Computed values

fcc Rh, (111) surface, 8.8 Å film | r2SCAN | work function: 5.16 eV [experiment: work function 5.2 eV (single crystal, (111) face)]
CuAl2 (Immm), (001) surface, 12.4 Å film | r²SCAN+D3(BJ) | work function: 4.08 eV
MoN (P63/mmc), (10-10) surface, 9.8 Å film | PBEsol | work function: 4.84 eV [experiment: MoN (phase not stated): work function 5.33 eV (capacitor top electrode material)]
GaLi2 (Cmcm), (010) surface, 9.4 Å film | SCAN | work function: 3.65 eV
InCu2La, (110) slab, about 7 Å thick | r2SCAN | work function: 3.22 eV
IrNbSi (Pnma), (100) surface, 9.6 Å film | PW91 | work function: 4.61 eV
CuO (P42/mmc), (101) surface, 7.6 Å film | PBE+D3(BJ) | work function: 5.32 eV [experiment: CuO (tenorite, C2/c): work function 5.3 eV]
α-Sn, (001) surface, 19.9 Å film, hydrogen-capped | LDA | work function: 4.74 eV